Formula, Space group, System, Functional, Remark, Result
amorphous oxide with a metal composition of In:Ga:Zn = 1:2:1, -, "O atom (bonded to 2 Ga and 1 Zn; to 1 In and 2 Ga without the defect; 2.58 Å from the defect) at an O vacancy (charge +2; the missing O was bonded to 2 Ga and 1 Zn; nearest metals Zn at 2.2 Å, Ga at 2.3 Å, Ga at 2.6 Å, Zn at 3.3 Å and Zn at 3.5 Å)", r²SCAN, such values missed their lab check; a learned potential made the glass, quadrupole coupling C_Q of ¹⁷O 4.53 MHz; field-gradient asymmetry η 0.67
"lone rhodium (Rh) atom on free-standing pristine monolayer h-BN, lattice stretched 2% in both in-plane directions", -, at the energy maximum along the penetration reaction coordinate, r²SCAN+rVV10, -, distance from the sheet's mid-plane 0.08 Å; Bader charge of Rh 0.05 e; Hirshfeld moment of Rh 0.69 μB; net spin moment 1 μB; shortest Rh-B distance 1.90 Å; shortest Rh-N distance 1.94 Å
clean TiN(100) surface, -, "reaction Ru(EtCp)(dmpd) → Ru(EtCp)* + dmpd* (Ru(EtCp)(dmpd) = (2,4-dimethylpentadienyl)(ethylcyclopentadienyl)ruthenium) at a full inhibitor layer of aniline (bound by aniline → C6H6N* + ½ H2; 4.5 per nm²), less one molecule per cell,, lateral cell area 1.78 nm², under 10 Pa of gas", transition-state theory on rev-vdW-DF2//r²SCAN+rVV10, "not checked against measurements; a structure isn't fully relaxed; from a constrained structure, not a true saddle; its electronic state is in doubt; the final products' energy is unknown; the inhibitors move aside, over an unknown barrier; with estimated vibrations", "log10 of the net rate per site in s⁻¹, ignoring competing reactions (150 °C) -46.5; log10 of the net rate per site in s⁻¹, ignoring competing reactions (250 °C) -37.9; log10 of the net rate per site in s⁻¹, ignoring competing reactions (350 °C) -32.0"
gas-phase reaction TiCl2(OH)2 → TiCl2(OH) + OH, -, -, r²SCAN-D4//PBE0-D3(BJ), not checked against measurements, bond dissociation enthalpy at 298 K 447.1 kJ/mol
amorphous SiO2 film surface with an areal OH density of 4.1/nm², -, "reaction Ru(chd)(CO)3 → Ru(chd)(CO)2* + CO (Ru(chd)(CO)3 = tricarbonyl(1,3-cyclohexadiene)ruthenium), surface cell area 1.45 nm²", r²SCAN+rVV10, one patch of a glass that a learned potential made; the slab has a lower form, Bader charge of the reacting O atom at the transition state -1.48 e; Bader charge of the reacting Ru atom at the transition state 0.82 e; Bader charge of the reacting C atom at the transition state 1.16 e
non-crystalline HfO2 with 6.7 F atoms per square nanometre, -, "reaction Hf(NMe2)3* + F* + Ga(NMe2)3(g) → Hf(NMe2)4* + GaF(NMe2)2(g) at a top Hf atom (originally bonded to 5 F and 1 O), 1.19 nm² supercell", HSE06-D3(BJ)//r²SCAN+rVV10, "not checked against measurements; a state may be metastable; one patch of a glass that a learned potential made; the surface is metastable, as it has a lower form", reaction energy of the ligand's uptake 1.56 eV
CH3CH2I(ads) → CH2CH2I(ads) + H(ads) on the Ir(111) surface, -, -, harmonic transition-state theory on rev-vdW-DF2, this method missed its lab check on barriers; further bonds break past the saddle, "log10 of the forward rate constant in s⁻¹ (200 °C) 11.4; log10 of the forward rate constant in s⁻¹ (300 °C) 11.6; log10 of the forward rate constant in s⁻¹ (400 °C) 11.8; log10 of the backward rate constant in s⁻¹ (300 °C, per site at unit coverages) 10.5; log10 of the reaction probability per collision from the gas (300 °C) 0.0"
a-InGaZnO4 model prepared by cooling at 3 K/ps, -, "Ga atom (bonded to 5 O; 3.36 Å from the defect) at an O vacancy holding one H (charge +1; as H on metal; the missing O was bonded to 3 In; nearest metals In at 2.1 Å, In at 2.1 Å, In at 2.2 Å, Zn at 2.9 Å and Ga at 3.4 Å)", LAK on r²SCAN geometries, such values missed their lab check; a learned potential made the glass, quadrupole coupling C_Q of ⁷¹Ga -21.4 MHz
TiSi, #62, "O_i, in equilibrium with H2O and H2 at 1 bar each, compound phases excluded", r²SCAN+rVV10 on rescaled r²SCAN geometries, not checked against measurements, log10 of the solubility in O atoms per host atom (100 °C) -14.5; log10 of the solubility in O atoms per host atom (400 °C) -8.9; log10 of the solubility in O atoms per host atom (800 °C) -6.2
SiI2OH/t-WSi2(112) (Si-terminated), -, -, rev-vdW-DF2, "this method missed its lab check; some starts fell apart, so it may be short-lived", "formation energy (against H2O(g), SiH4(g), HI(g) and H2(g)) -3.69 eV"
P at the coincidence interface of Rh(111) with N-terminated TiN(111), -, "most stable site, one solute atom per 1.00 nm², matched at 16:13 surface cells, rotated by 13.9°, TiN strained by -0.4% and -0.4%", r²SCAN, "an idealized interface, with no sites tried inside the TiN", shortest P-Rh distance from the solute 2.32 Å; shortest P-N distance from the solute 2.85 Å; Bader charge of the P solute 0.17 e; Voronoi volume of the P solute 12.4 Å³
polar Pca2₁ phase of ZrO2 with 6.25 cat.% Ce, -, "(111) film, +2% biaxial strain, Zr30Ce2O64 SQS cell, homogeneous polarization switching via the tetragonal phase", r²SCAN, not checked against measurements; the tetragonal structure is distorted, "switching barrier 20.4 meV per formula unit; energy of the reversed state relative to the start, with the dopants left in place -2.5 meV per formula unit; spontaneous polarization (half the charge switched along c) 42.2 μC/cm²"
clean Si(001)-(2×1) surface, -, "band of the bend of SiH bonded to C and two Si (mixed with the skeletal bend at C bonded to four Si; C-Si stretch of SiH bonded to C and two Cl; the higher in wavenumber of 2 such; one mode per cell) at the reacting site after the step SiH2Cl2(g) → SiHCl2* + H* (at the two atoms of one dimer (bare Si and bare C)), 2.4 nm² surface cell", rev-vdW-DF2, not checked against measurements; the product may have lower forms, "infrared intensity (per cell, field normal to the surface) 3.9 km/mol"
Zn-doped rocksalt Al0.67Sc0.33N with 12.5% cation substitution and charge-compensating vacancies on 4.17% of the nitrogen sites, -, "zero external stress, random alloy modelled by one Al26Sc16Zn6N46 SQS", HSE06 on r²SCAN+rVV10 geometries, the same calculation in r2SCAN+rVV10 missed its lab check, energy relative to the wurtzite phase 91.2 meV per formula unit
a-In-Ga-O (cation ratio In:Ga = 1:5), -, "O atom (bonded to 1 In and 2 Ga; 2.27 Å from the defect) at interstitial H (charge +1; as a hydroxyl; nearest metals Ga at 2.5 Å, Ga at 2.5 Å, Ga at 2.7 Å, Ga at 2.8 Å and Ga at 3.1 Å)", r²SCAN, such values missed their lab check; a learned potential made the glass, quadrupole coupling C_Q of ¹⁷O 4.78 MHz; field-gradient asymmetry η 0.50
AlN, -, "O_N-Si_Al complex, charge 0, atom: Al with 1 O at 1.81 Å and 3 N at 1.89 to 1.91 Å, 1.8 Å from the defect", PBEsol ΔSCF on r²SCAN geometries, "such values missed their lab check, which had only other elements", core-level Al 2p binding-energy shift (relative to the perfect crystal) 0.18 eV
"EtSH adsorbed on bare NiSi(010), in the setting Pnma, whose b is the shortest axis", -, "coverage 0.89 per nm², intact", vdW-DF2, "the thin slab distorts; the surface is metastable, as it has a lower form; at best metastable, as a reacted form is lower in r2SCAN+rVV10", shortest bond from adsorbate S to surface Ni 2.44 Å
isolated neutral Sc–Pt diatomic system, -, "pair energy minus the sum of the isolated-atom energies, lowest state found", scalar-relativistic MP2, "not checked against measurements; lacks spin-orbit coupling, which matters here; far from CCSD(T), as second order isn't enough", interaction energy (1.4 Å apart) 15.57 eV; interaction energy (1.5 Å apart) 6.767 eV; interaction energy (1.6 Å apart) 1.281 eV; interaction energy (1.8 Å apart) -4.022 eV
Ir substituting for Ta in amorphous Ru37Ta37N26, -, unweighted average over sites, r²SCAN, not checked against measurements; a learned potential made the glass; some hops differ from the host atom's; only 2 sites gave a value; sites were chosen for an easy hop of the host's atom, binding energy to a neighbouring Ta vacancy (positive if they attract) -0.45 eV; activation energy of the vacancy hop relative to Ta's own (barrier difference less binding) -0.34 eV
amorphous In-Ga-Zn oxide (In:Ga:Zn = 3:1:2), -, "O atom (neighbours In at 2.08 Å (which has 5 O), In at 2.08 Å (4 O), In at 2.18 Å (5 O); 3.31 Å from the defect) at an O vacancy (charge +1; the missing O was bonded to 2 In and 1 Ga; nearest metals In at 1.9 Å, In at 2.1 Å, Ga at 2.3 Å, In at 3.3 Å and In at 3.7 Å)", LAK on r²SCAN geometries, a learned potential made the glass; it may ionize in a larger cell; this form is never the stable one in HSE06, net s spin on the atom (in its PAW sphere) 0.004 electrons; net p spin on the atom (in its PAW sphere) 0.059 electrons
insertion reaction TiCl4 + SiCl2 → Ti(SiCl3)Cl3 in the gas phase, -, -, r²SCAN-D4//ωB97X-D3(BJ), the same calculation in ωB97M-V missed its lab check on transition metals' reaction enthalpies, reaction enthalpy at 298 K -78.7 kJ/mol
isolated neutral He–Bi diatomic system, -, "CM-frame energies, classical scattering off the repulsive wall of the lowest electronic state found", scalar-relativistic Hartree-Fock, not checked against measurements, momentum-transfer cross section (at 100 eV) 2.05 Å²; momentum-transfer cross section (at 300 eV) 1.04 Å²; momentum-transfer cross section (at 1000 eV) 0.437 Å²; momentum-transfer cross section (at 3000 eV) 0.172 Å²
gas-phase ion-pair formation e⁻ + HfF4(thf) → HfF4⁻ + THF⁺ + e⁻, -, thf: tetrahydrofuran, B2GP-PLYP-D3(BJ)//ωB97X-D3(BJ), not checked against measurements, thermochemical threshold energy at 0 K 10.05 eV
reaction Ta(N(CH3)2)3(NH)* → Ta(N(CH3)2)3* + NH* on N-terminated ε-TaN(10-11), -, -, rev-vdW-DF2, this method puts whole depositions too far uphill, reaction energy (each species adsorbed separately) 0.07 eV
a-Ga-Zn-O (cation ratio Ga:Zn = 1:2), -, "Zn atom (neighbours O at 1.89, 2.01, 2.07 and 2.14 Å; nearest metal Zn at 2.79 Å; 2.21 Å from the defect) at an O vacancy (charge +1; the missing O was bonded to 2 Ga and 1 Zn; nearest metals Ga at 1.7 Å, Ga at 1.7 Å, Zn at 2.2 Å, Zn at 2.7 Å and Zn at 3.6 Å)", HSE06 on r²SCAN geometries, not checked against measurements; a learned potential made the glass; the isotropic part lacks core polarization; this form is never the stable one in HSE06, isotropic ⁶⁷Zn hyperfine coupling -4.1 MHz; principal ⁶⁷Zn hyperfine value (smallest in size) -1.6 MHz; principal ⁶⁷Zn hyperfine value (middle in size) -4.7 MHz; principal ⁶⁷Zn hyperfine value (largest in size) -6.1 MHz
gaseous HfCl4(PH3), -, name: tetrachloro(phosphine)hafnium, ωB97M-V//ωB97X-D3(BJ), -, change in the cation's energy on relaxing from the neutral's geometry -0.83 eV; change in the anion's energy on relaxing from the neutral's geometry -0.47 eV
a-GeO2, -, "reaction Ge-O + H2O → Ge-OH + H-O of one molecule with one Ge-O bond, average of 3 typical bonds", r²SCAN+rVV10, this method missed its lab check on reaction energies; a learned potential made the glass; at some sites the attacked bond doesn't fully break, "reaction energy (from the free gas and the empty glass, negative if favourable) 0.04 eV"
a 2-atom Ru cluster on monolayer WSe2, -, "lowest form found, unreacted with the surface", rev-vdW-DF2, the same calculation in r2SCAN+rVV10 missed its lab check; rests on an intact structure that is metastable against reacting with the surface; a cluster changed between flat and heaped in this method; the flat form isn't level, binding energy per atom against isolated adatoms (positive if bound) 0.39 eV; energy to detach one atom as an isolated adatom 0.77 eV; energy per atom relative to the bulk metal 4.25 eV; binding energy per atom against free atoms (positive if bound) 2.91 eV
isolated neutral K–Ag diatomic system, -, "head-on impact, CM-frame energies, lowest electronic state obtained", scalar-relativistic CCSD(T), not checked against measurements, distance of closest approach (at 1 eV) 2.044 Å; distance of closest approach (at 3 eV) 1.878 Å; distance of closest approach (at 10 eV) 1.615 Å; distance of closest approach (at 30 eV) 1.349 Å; distance of closest approach (at 100 eV) 1.053 Å; distance of closest approach (at 300 eV) 0.814 Å
YF3(010), -, "reaction Y* + 3 F* + 3 CH3OH(g) → Y vacancy + Y(OCH3)3(g) + 3 HF(g) at a top Y atom (originally bonded to 8 F), 1.66 nm² supercell", r²SCAN+rVV10, this method missed its lab check on which materials etch, overall reaction energy per atom removed 8.34 eV
Ru(0001) slab with an ordered (2×2) overlayer of O adatoms in threefold hcp positions (¼ monolayer), -, "C atom (in C3H7ClSi; bonded to 2 H and 2 C) of reacted Si(nPr)Cl3 (split into C3H7ClSi (on O and Ru) and 2 × Cl (on Ru)), surface coverage 0.99 nm⁻²", RPBE ΔSCF on r²SCAN+rVV10 geometries, not checked against measurements; other products may be lower, "core-level C 1s binding-energy shift (relative to C bonded to 2 H and 2 C in gaseous Si(nPr)Cl3, after adding the adsorbate-free surface's work function) -1.48 eV"
a-In-Ga-Zn-O (In:Ga:Zn = 2:2:1) containing an H_i defect, -, "sample #1, 168 atoms", DD-PBE0, "a learned potential made the glass; the activation energy is too high, to judge by measurements", long-range migration barrier from the deepest site (charge +1) 1.41 eV